DFT-PBEsol run on single copper adatom at an A-type step, with its square microfacet, on Pd(111) finished: d_NN(Pd) at the step foot = 2.47 Å, Bader charge at the step's foot = 0.23 e, absolute value of the Hirshfeld magnetic moment at the step's foot = 0.00 μ_B